Simulation summary

Compound & Symmetry & Case & Theory & Remark & Result \\
\hline
bilayer of GaSe-type In2SSe (S-In-In-Se from the bottom) on InSe in AbbA BccB stacking & - & stacking listed bottom to top, anions in uppercase, layers strained to a common in-plane lattice constant & rev-vdW-DF2 with spin-orbit coupling & not checked against measurements & valence band maximum with respect to the top-side vacuum level, at 0.15 of the Γ→K distance -5.773 eV; VBM weight on layer 1 from the bottom 60 %; VBM weight on layer 2 from the bottom 40 %; conduction band edge at Γ with respect to the vacuum level above the slab -4.819 eV; CBM weight on layer 1 from the bottom 26 %; CBM weight on layer 2 from the bottom 74 % \\
(111) surface of iridium with 25% of its fcc hollows occupied by oxygen in a 2×2 superstructure & - & surface Ir atom (bonded to 9 Ir, and to C of the adsorbate; 1.1 Å below the adsorbate-free surface's top heavy atom) beside the adsorbed product of the step RuCp2 → C10H9Ru* + H* (RuCp2 dissociates at a C-H bond of a ring), adsorption density 0.98 nm⁻² & r2SCAN+rVV10 & the product may have lower forms & shortest Ir-Ir bond distance 2.69 angstrom; length of the longest iridium–iridium bond 2.82 angstrom; Ir–C bond length to the adsorbate 2.02 angstrom \\
adsorbate-free amorphous InGaZnO$_4$ & - & etch step *In + *OH + HBr(g) → *In-Br + H2O(g) (HBr turning OH into H2O, with its Br going to In; once the site has reacted with 1 HBr), cell area 1.16 nm² & ωB97M-V//r2SCAN+rVV10 & not checked against measurements; one patch of a glass that a learned potential made; other bonds change too; the reference surface relaxed to a lower form & energy of reaction between the separated reactants and the separated products -0.30 eV; energy of the adsorbed products relative to the separated reactants, before desorption -1.68 eV; desorption energy of the volatile product 1.38 eV \\
hydrogen-covered germanium (110) surface & - & reaction PH3(g) + H* → PH2* + H2(g) (exchange with a surface group; the two bonds swap partners) at a surface Ge atom, surface supercell of 1.36 nm² & HSE06-D3(BJ)//r2SCAN+rVV10 & not checked against measurements & pre-reaction adsorption energy, negative when bound -0.21 eV; E(separated products) − E(separated reactants) -0.38 eV; E(adsorbed products) − E(separated reactants), before desorption -0.43 eV; desorption energy of the gas-phase product 0.05 eV \\
2H-AlN & - & Cl hopping between interstitial positions, path: the lowest for long-range travel, charge +1 & hybrid DFT (HSE06) & not checked against measurements & diffusion energy barrier 1.57 eV; migration volume ΔV$_m$ = ∂E$_m$/∂P 1.5 Å³; strain derivative of the migration barrier for biaxial strain in the (001) plane (tensile positive) -259 meV/%; (∂E$_m$/∂ε)_min over orientations, uniaxial stress along [100], tension positive -124 meV/%; max. dE_m/dε over orientations (uniaxial stress ∥ [100], tensile ε > 0) -29 meV/% \\
gas-phase reaction ReCp(C2H4)(CO)2 → ReCp(CO)2 + C2H4 & - & - & a collision-limit estimate on PBE0-D3(BJ) & not checked against measurements & log10 of an upper bound on the high-pressure rate constant in s⁻¹ at 200 °C -6.3; log10 of an upper bound on the high-pressure rate constant in s⁻¹ at 300 °C -1.9; log10 of an upper bound on the high-pressure rate constant in s⁻¹ at 400 °C 1.1 \\
gas-phase reaction MoO2Br2 + Si(OH)(CH3)(OSiH3)2 → MoO(OSi(CH3)(OSiH3)2)(OH)Br2 & - & second reactant: a molecular model of a silanol beside a methyl; surface modeled: a low-k organosilicate & transition-state theory with Eckart tunneling on PBE0-D3(BJ)//ωB97X-D3(BJ) & not checked against measurements & log10 of the bimolecular rate constant in cm³/(molecule·s) at 100 °C (high-pressure limit) -24.4; log10 of the bimolecular rate constant in cm³/(molecule·s) at 200 °C (high-pressure limit) -23.1; log10 of the bimolecular rate constant in cm³/(molecule·s) at 300 °C (high-pressure limit) -22.1; log10 of the bimolecular rate constant in cm³/(molecule·s) at 400 °C (high-pressure limit) -21.4 \\
the reaction Mo((CH3)3CNH)(NH3)* → Mo(NH3)* + (CH3)3CNH* on Mo/N-terminated β-Mo2N(001) & - & - & rev-vdW-DF2 & this method missed its lab check & E$_a$ from the adsorbed reactant 0.70 eV \\
the reaction CH2OH* → HCHO* + H* on Al/Sc-terminated Al3Sc(111) & - & - & r2SCAN+rVV10//rev-vdW-DF2 & the same calculation in rev-vdW-DF2 missed its lab check & E$_a$ from the adsorbed reactant 0.66 eV \\
self-trapped holes (a peroxide at charge +2) in amorphous In-Ga-Zn oxide (In:Ga:Zn = 3:2:1) & - & on atoms within a few Å of an O site at the top of the valence band, originally bonded to Zn at 1.89 Å, Zn at 1.95 Å, In at 2.00 Å, Fermi level at the conduction band minimum, against the perfect film & HSE06 (relaxed in HSE06) & a learned potential made the glass; not checked against measurements, and a related check on crystals missed; one site in one model & energy required to form the defect in charge state +2 3.38 eV \\
reactant complex of the gas-phase reaction Ru(C2H5)Cp(CO) + C6H5OH → RuH(OC6H5)(C2H5)Cp(CO) & - & singlet; second reactant: a molecular model of a phenolic hydroxyl; surface modeled: an oxidised carbon mask, or a resist & PW6B95-D3(BJ)//ωB97X-D3(BJ) & not checked against measurements & 298 K enthalpy referenced to the isolated reactants -31.8 kJ mol⁻¹ \\
oxidation by aqueous peracetic acid (PAA) of the Ge–Ge bond in germanium modeled as a Ge(GeH$_3$)$_3$–GeH$_3$ cluster & - & 3 additional explicit water molecules, 1 M etchant, single-step oxidation & ωB97M-V/C-PCM//B3LYP-D4 & this method missed its lab check; probably too high, as this functional overestimates saddles with a long O-O bond & Gibbs energy of the transition state relative to the separated reactants (2 Ge-O bonds form, Ge-Ge breaks and O-O breaks, 25 °C) 173.4 kJ/mol \\
bare Ru(0001) & - & tricarbonyl(1,3-cyclohexadiene)ruthenium adsorbed on a full inhibitor layer of ethanol (bound by EtOH → C2H5O* + ½ H2; 5.7 per nm²), less one molecule per cell,, 1.57 nm² cell & transition-state theory on rev-vdW-DF2//r2SCAN+rVV10 & not checked against measurements; it binds more strongly between the inhibitors; with estimated vibrations & log10 of the rate constant for non-dissociative desorption in s⁻¹ at 150 °C 12.2 \\
reaction [Cu(NO$_3$)(H$_2$O)$_5$]⁺ ⇌ [Cu(NO$_3$)(OH)(H$_2$O)$_3$] + H$_2$O + H⁺ in aqueous solution & - & ligand, in any protonation state: nitrate & ωB97M-V/SMD//B3LYP-D4 with 12 explicit outer waters & this method missed its lab check; the method's mean absolute error on like measurements is 1.6 log units & pKa value at 25 °C 5.9; Δ$_r$G⦵(25 °C) 33.6 kJ mol⁻¹ \\
elementary step HF* → F* + H* on O/Rh(111) (O precoverage 11.9 nm⁻²) & - & A = 1.01 nm² & harmonic transition-state theory on r2SCAN+rVV10//rev-vdW-DF2 & the same calculation in rev-vdW-DF2 missed its lab check on clean surfaces' barriers; the slab's lower magnetic state isn't used & base-10 logarithm of the forward reaction rate constant in s⁻¹ at 200 °C 2.0; base-10 logarithm of the forward reaction rate constant in s⁻¹ at 300 °C 3.7; base-10 logarithm of the forward reaction rate constant in s⁻¹ at 400 °C 4.8; base-10 logarithm of the per-site reverse rate constant in s⁻¹ at 300 °C and unit coverages 9.4; decadic logarithm of the reactive sticking coefficient at 300 °C in the absence of blocking by the layer -8.4 \\
clean (100) surface of TiC & - & reaction SiMe3(NMe2) → C5H14NSi* + H* (by C-H scission; SiMe3(NMe2) = (dimethylamino)trimethylsilane), supercell area of 1.21 nm² & r2SCAN+rVV10 & - & Bader charge of the reacting Ti atom at the transition state 1.81 e; Bader charge of the reacting H atom at the transition state 0.18 e \\
the reaction C2H5* → C2H4* + H* on Si-terminated CoSi2(111) & - & - & harmonic transition-state theory on r2SCAN+rVV10//rev-vdW-DF2 & the same calculation in rev-vdW-DF2 missed its lab check on barriers; the barrier may be too low, as DFT didn't follow the whole path & base-10 logarithm of the forward reaction rate constant in s⁻¹ at 200 °C 0.6; base-10 logarithm of the forward reaction rate constant in s⁻¹ at 300 °C 2.6; base-10 logarithm of the forward reaction rate constant in s⁻¹ at 400 °C 4.0; base-10 logarithm of the per-site reverse rate constant in s⁻¹ at 300 °C and unit coverages 5.1 \\
isolated Co⁰–Zn⁰ atom pair & - & lowest-energy electronic solution found & scalar-relativistic r2SCAN & - & E$_{HOMO}$ at R = 0.6 Å -6.51 eV; E$_{HOMO}$ at R = 0.7 Å -6.54 eV; E$_{HOMO}$ at R = 0.8 Å -5.43 eV; E$_{HOMO}$ at R = 0.9 Å -4.81 eV; E$_{HOMO}$ at R = 1 Å -4.30 eV; E$_{HOMO}$ at R = 1.1 Å -4.10 eV \\
H⁺ dissociation from aqueous [NbOF(OH)$_3$(H$_2$O)]⁻ to form [NbOF(OH)$_4$]²⁻ & - & - & PBE0-D3(BJ)/SMD//B3LYP-D4 with no outer waters and a literature proton hydration energy & the same calculation in ωB97M-V/SMD missed its lab check; the method's mean absolute error on like measurements is 4.1 log units & pKa value at 25 °C 16.5 \\
substitutional Mo on one Si site 3.0 Å below the Si-terminated NiSi$_2$(111) surface & - & Mo shifts off the site during geometry optimization & r2SCAN+rVV10 on rescaled rev-vdW-DF2 geometries & the same calculation in rev-vdW-DF2 missed its lab check on pure metals & ΔE$_{sub}$ (Mo from Mo(s), Si to Si(s)) 1.20 eV; seg. energy (ref. like site at depth 4.6 Å, negative favors this site) 0.10 eV \\
hydrogenated amorphous silicon carbonitride (SiCN:H) with 39% H (modelled as Si36N22C28H54) & - & reaction Si-C + H2O → Si-OH + H-C of one molecule with one Si-C bond, at one 1.85 Å bond picked as typical, with the attacked Si bonded to 1 H, 1 N and 2 C, and the leaving C to 1 H and 3 Si at angles of 106°, 110° and 116° to the bond & r2SCAN+rVV10 & the glass is a bond-switching model & calculated supercell bandgap at the Γ point prior to insertion of the molecule 4.08 eV; calculated reactant-state energy gap of the cell at the Gamma point (molecule alongside) 4.09 eV; calculated E$_g$(Γ) at the transition state 4.01 eV; calculated cell bandgap at the Γ point after the reaction 4.09 eV \\
β-Si3N4(0001) with 6.0 NH2 and 6.0 NH per nm² & - & reaction N-H* + N-SiH2Cl* → (N)2SiH2* + HCl (later ligand exchange; following N-H* + SiH2Cl2 → N-SiH2Cl* + HCl; the grafted Si is bonded to one NH of the surface), 1.50 nm² cell & r2SCAN+rVV10 & not checked against measurements; may be largely strain; other bonds change too & overall reaction energy, products separated 1.93 eV; E$_{rxn}$, adsorbed final state, no desorption 0.87 eV; desorption energy of the gas-phase product 1.06 eV \\
the gas-phase dissociative electron attachment e⁻ + TaF4(OtBu) → TaF3(OtBu)⁻ + F & - & - & ωB97M-V//ωB97X-D3(BJ) & not checked against measurements & thermochemical threshold at 0 K 4.58 eV \\
bare RuAl (110) substrate & - & N atom (in C4H12N2Si; bonded to 2 C and Si) of reacted SiH2(NMe2)2 (split into C4H12N2Si (on Al and Ru) and 2 × H (on Ru)), adsorption density 1.00 nm⁻² & r2SCAN ΔSCF on r2SCAN+rVV10 geometries & not checked against measurements; other products may be lower & core-level N 1s binding-energy shift (relative to N bonded to 2 C and Si in gaseous SiH2(NMe2)2, after adding the adsorbate-free surface's work function) -1.03 eV; initial-state part of the N 1s shift (relative to N bonded to 2 C and Si in gaseous SiH2(NMe2)2, after adding the adsorbate-free surface's work function) 1.19 eV; final-state (screening) part of the N 1s shift (relative to N bonded to 2 C and Si in gaseous SiH2(NMe2)2, after adding the adsorbate-free surface's work function) -2.22 eV \\
GaEt3 adsorbed on bare cubic TaN(100), distorted & - & molecular adsorption, coverage 0.65 nm⁻² & rev-vdW-DF2 & the thin slab distorts; the surface is metastable, as it has a lower form & closest bonding distance of adsorbate Ga to surface N 2.04 angstrom \\
nitrogen-on-oxygen substitutional defect in amorphous indium-gallium-zinc oxide (In:Ga:Zn molar ratio of 3:1:1) & - & at an O site with original bond lengths of 1.91 and 1.94 Å (Zn–O) and 2.10 Å (In–O), E$_F$ at the CBM, relative to ½N$_2$ and ½O$_2$ & DFT (r2SCAN) & a learned potential made the glass; not checked against measurements, and a related check on crystals missed; a single hole may be bound too weakly; one site in one model; may include the glass's own relaxation & energy required to form the defect in charge state 0 4.25 eV \\
activated complex of the gas-phase reaction between SiCl(CH$_3$)$_3$ and Si(OH)$_2$(OSiH$_3$)$_2$ yielding Si(CH$_3$)$_3$(OSi(OH)(OSiH$_3$)$_2$) and HCl & - & singlet path; second reactant: a molecular model of a geminal silanol; surface modeled: silica & ωB97X-D3(BJ) & - & absolute value of the imaginary frequency 166 cm-1; net Hirshfeld charge on the first reactant moiety -0.13 e \\
*Ti(N(CH$_3$)$_2$)2Cl$_2$ + *Al(CH$_3$)$_2$Cl → *Ti(N(CH$_3$)$_2$)2Cl + *Al(CH$_3$)$_2$Cl$_2$ on γ-TiAl(110) (Al-terminated) & - & - & harmonic transition-state theory on r2SCAN+rVV10//rev-vdW-DF2 & the same calculation in rev-vdW-DF2 missed its lab check on barriers; the energy of spin polarization is rev-vdW-DF2's; close to its periodic image, so may depend on the cell's size; the slab's lower magnetic state isn't used; further bonds break past the saddle & log10 of the site-normalized forward rate constant in s⁻¹ at unit coverages, 200 °C 2.6; log10 of the site-normalized forward rate constant in s⁻¹ at unit coverages, 300 °C 4.4; log10 of the site-normalized forward rate constant in s⁻¹ at unit coverages, 400 °C 5.6; base-10 logarithm of the per-site reverse rate constant in s⁻¹ at 300 °C and unit coverages 5.2 \\
cubic AlP & - & Mg$_\text{Al}$, q = -1, without phonon-carrier scattering & r2SCAN + T-matrix and Boltzmann transport & this method missed its lab check on dopants that give free carriers; the defect's scattering is probably a little low & concentration of defects at which the phonon thermal conductivity at 300 K falls by 10% 2.2e+19 per cm³; concentration of defects at which the phonon thermal conductivity at 300 K falls by 50% 3.6e+20 per cm³ \\
Ba2 Na1 O1 & Cmme, orthorhombic & r2SCAN-optimized geometry with lattice parameters a < c < b & r2SCAN + Boltzmann transport with a constant relaxation time & this method missed its lab check on Hall coefficients for a constant mean free path; without dispersion, so weakly bound layers or chains may lie too far apart & ordinary Hall effect (OHE) coefficient in a weak a-axis magnetic field at 295 K (negative for electrons) 5.35 ×10⁻¹⁰ m³/C; ordinary low-field Hall coefficient R$_H$ for B ∥ b at 295 K (negative for electrons) -6.95 ×10⁻¹⁰ m³/C; ordinary Hall coefficient R$_0$ in the low-field limit (T = 295 K, H ∥ c, negative for electrons) -6.72 ×10⁻¹⁰ m³/C; direction-averaged ordinary low-field Hall coefficient R$_H$ at 295 K (negative for electrons) -2.78 ×10⁻¹⁰ m³/C \\
α-Al$_2$O$_3$ & - & Ag$_\text{i}$ & DD-RSH-CAM & a lower state may be missing; the guest may have taken a host atom's site; the carriers may be the host's own; less sure for a partly filled d or f shell; the host's gap may be too wide; this method missed its lab check & (3+/2+) level relative to the valence band maximum 2.48 eV; (3+/2+) level's depth below the conduction band minimum 7.50 eV; (2+/+) level relative to the valence band maximum 3.56 eV; (2+/+) level's depth below the conduction band minimum 6.42 eV; (+/-) level relative to the valence band maximum 8.31 eV; (+/-) level's depth below the conduction band minimum 1.67 eV \\
SiH$_2$* dissociation to SiH* + H* at the (321) surface of molybdenum & - & - & r2SCAN+rVV10//rev-vdW-DF2 & not checked against measurements & reaction energy relative to isolated adsorbed species, without coadsorbate interactions -0.58 eV \\